DFT results

Compound & Symmetry & Case & Theory & Result \\
\hline
Zr2Zn2GaAl & - & (11-20) film, about 8 Å thick, with In for the outermost Al & PBEsol & average DOS within approximately ±0.2 eV of the Fermi level 0.633 states/eV per atom \\
NiSe$_2$O$_5$ & C2/c & neutral vacant O site (site 2 of 3), simulation box of 32 atoms & TASK & net spin magnetization integrated over the cell 0.001 μB; max. atomic spin moment m$_s$ 1.737 μB \\